Calculated properties

crystal & space group & system & method & remark & result \\
\hline
Mo(CO)6 adsorbed on Mo(321) precovered with 10.8 O per nm² & - & 1.67 nm² cell & rev-vdW-DF2 & this method missed its lab check on clean surfaces; an adsorbed state may be short-lived; it binds differently on the clean surface & adsorption energy difference from the bare surface (positive if weaker) 4.87 eV \\
transition state of the gas-phase silylation Ni(tmeda)Cl2 + SiH2Cl2 → Ni(SiHCl2)(tmeda)Cl + HCl & - & singlet path; tmeda: tetramethylethylenediamine & ωB97X-D3(BJ) & spin-contaminated & absolute value of the total spin population summed over the first reactant's atoms 0.06 \\
bare Co(0001) & - & ordered monolayer of the amine C10H6F17N (R-NH2 → RNH2*, R = 1H,1H,2H,2H-perfluorodecyl), 3.17 molecules per nm², 1 per cell & rev-vdW-DF2 & this kind of calculation missed its lab check & SAM thickness (uncoated surface's top atom to molecules' top atom, H atoms excluded) 12.2 angstrom \\
hydroxylated (101) face of α-cristobalite SiO$_2$ with 4.9 OH nm⁻² present as single silanols & - & band of the rock of CH3 bonded to C (the lower in wavenumber of 2 such; one mode per cell) at the reacting site after the step O-H* + Hf(MeCp)2Me(OMe) → O-Hf(MeCp)Me(OMe)* + MeCpH, cell area 1.6 nm² & GGA-PBEsol & not checked against measurements; the product may have lower forms & IR intensity per cell with the field normal to the surface 0.1 km/mol \\
free-standing rutile (P42/mnm) TiO$_2$(001) slab with 10 cation layers & - & each face: 4 O sites substituted by 2 F per site, 2×2 cell, 84 Å² & one-shot HSE06 on r²SCAN+rVV10 orbitals and geometries & not checked against measurements & γ$_{surf}$ (mean of both faces, relative to the crystal and free HF and H2O at 0 K) -0.2 J m-2; reaction energy relative to the bare film per O replaced by 2 F, consuming HF and releasing H$_2$O (negative if favorable) -2.041 eV; ionization energy shift with respect to the bare film (referenced to the bulk band edge, average of both faces) 2.68 eV \\
bare NiSi(010), in the setting Pnma, whose b is the shortest axis & - & W atom (in Cl4W; bonded to 4 Cl, and to Si and Ni of the surface) of reacted WCl5 (split into Cl4W (on Ni and Si) and Cl (on Si)), coverage 0.89 per nm² & PBEsol ΔSCF on r²SCAN+rVV10 geometries & its lab check passed, but had no case like this; the thin slab distorts; the surface is metastable, as it has a lower form; its calibration, in a metal, may not carry over; other products may be lower; about the mean of a spin-split line; less sure for a transition metal in a compound & BE(W 4f7/2) relative to the Fermi edge with single-line experimental calibration 31.86 eV \\
clean (001) surface of GaAs in the β2(2×4) structure & - & neutral Ge atom on Ga's site, 2.55 nm² surface cell & r²SCAN+rVV10 & - & mean length of the Ge atom's bonds to the host (in the second atomic layer (a threefold site)) 2.47 Å; mean bond length ⟨d(Ge–host)⟩ for Ge at a site in the 6th atomic layer 2.54 angstrom \\
ferroelectric orthorhombic HfO$_2$ & - & $\mathrm{H_{i}}$–$\mathrm{O_{i}}$ complex, charge -3, C1 symmetry, local vibrational mode: the highest of 4 & HSE06 at r²SCAN's lattice & - & harmonic frequency calculated in the 96-atom host supercell with one k-point 1676 1/cm \\
bare a-Al$_2$O$_3$ & - & surface O atom (bonded to 3 Al; 3.2 Å below the adsorbate-free surface's top heavy atom) beside reacted MeOH (split into CH3O (on Al) and H (on O)), surface coverage 0.90 nm⁻² & r²SCAN ΔSCF on r²SCAN+rVV10 geometries & one small patch, and a learned potential made the glass; other products may be lower & O 1s BE (vs. E$_{vac}$ of the adsorbate-free surface, one-point calibration to experiment) 537.06 eV; binding energy offset of the oxygen 1s photoemission peak from the substrate's own peak 0.18 eV; initial-state component of the O 1s binding energy shift with respect to the substrate line 0.43 eV; O 1s XPS shift due to final-state effects, measured from the substrate's own peak -0.25 eV \\
GaSb-I & - & $\mathrm{H_{i}}$, charge state -1, free-carrier scattering neglected & PBEsol (partly with r²SCAN force constants) + T-matrix and Boltzmann transport & the same calculation in r2SCAN missed its lab check on dopants that give free carriers; the defect's scattering is probably a little low; from a small supercell, whose images affect the defect strongly; the host's gap nearly or wholly closes in this functional & 300 K lattice thermal conductivity at a defect density of 1E17 cm-3 29.9 W/mK; lattice thermal conductivity κ$_L$ (300 K, 1e18 defects/cm³) 29.3 W/mK; lattice thermal conductivity at 300 K for a defect concentration of 1 × 10¹⁹ cm⁻³ 25.4 W/mK; κ$_{ph}$ (T = 300 K, N$_{def}$ = 1 × 10²⁰ cm⁻³) 14.9 W/mK; κ$_{ph}$ (T = 300 K, n$_{def}$ = 1 × 10²¹ cm⁻³) 6.27 W/mK \\
a shorted capacitor of monoclinic (P21/c) Hf0.5Zr0.5O2 (001) between Pt(110) electrodes & - & 8 cation planes thick, ordered alloy, clamped to the polar phase's lattice, twofold axis a along the polar phase's long axis, fcc Pt strained to fit the film, abrupt single-domain model & LDA on r²SCAN+rVV10 geometries & not checked against measurements; the electrode is strained by up to 5.7%; an electrode reconstructed & magnitude of the film's internal electric field along the surface normal 0.0 MV/cm \\
amorphous MgAl$_2$O$_4$ network & - & one Ar atom, most stable location in one simulation box, center-to-nearest-atom distance in undisturbed glass: 2.61 Å, shortest contact: Ar···O 2.78 Å & r²SCAN+rVV10 & not checked against measurements; a learned potential made the glass & solution energy (relative to the free gas, negative if bound) 0.53 eV; zero-point energy correction to the solution energy 0.03 eV \\
dissociation of adsorbed TaCl$_5$ into adsorbed TaCl$_4$ and Cl on the Ta-covered, Al-terminated Al$_3$Ta(110) surface (17.9 Ta nm⁻²) & - & surface cell area 1.4 nm² & optB88-vdW//rev-vdW-DF2 & the same calculation in rev-vdW-DF2 missed its lab check on clean surfaces' barriers; further bonds break past the saddle & apparent activation energy relative to the gas-phase reactant -6.61 eV; change in transition-state energy from the clean surface, with both energies relative to the gas -4.58 eV \\
rutile SnO$_2$ & P4$_2$/mnm, tetragonal & $\mathrm{Co_{Sn}}$, lowest formation energy configuration for each q & r²SCAN & the spin is unsure; one charge would lose its carrier to a band; not checked against measurements & (+/0) CTL above the VBM -0.06 eV; ∂(ε(+1/0) − E$_{VBM}$)/∂P 0 meV/GPa; pressure dependence of the (+1/0) level depth below E$_C$, d(E$_C$ − E$_T$)/dP 53 meV/GPa \\
Hf/Cu(100), single adatom at a close-packed step & - & - & GGA-PBEsol & the adatom is metastable, as it's lower once it enters or rearranges the surface & step-foot site energy referenced to the terrace -0.852 eV \\
ordered Hf$_{0.5}$Zr$_{0.5}$O$_2$ & Pc, monoclinic & $\mathrm{Ge_{Hf}}$, total magnetic moment 1 μB for q = -1 and 0 μB for q = -2 & HISS & one charge is never the lowest (negative U); such values missed their lab check & E$_{em}$^vert (e⁻ capture, initial q = -1) 0.83 eV; optical ionization energy (vertical) for electron detrapping from charge -2 3.63 eV \\